Computed values

* magnesium acetylide (P4₂/mnm), Ru-on-Mg substitution (RuMg), 1 of 16 replaced: PBEsol substitution energy 1.92 eV
* BiPd₂Ca₂ (C2/c): BLYP (remark: doubtful: it includes the strain energy of another functional's geometry) energy of formation -0.78 eV/atom